Simulation summary

r2SCAN predicts that cerium nitride (CeN) (Fm-3m) has a modulus of rigidity of 80 GPa and a Young's modulus E of 196 GPa.
r2SCAN predicts that Ni2Pd4Pt3 (Cmmm) has a modulus of rigidity of 79 GPa and a Young's modulus E of 212 GPa.
r2SCAN predicts that Tb2C2Te (C2/c) has a modulus of rigidity of 39 GPa and a Young's modulus E of 101 GPa.
r2SCAN+rVV10 predicts that CsPtGa2 (R-3m) has a modulus of rigidity of 21 GPa and a Young's modulus E of 55 GPa.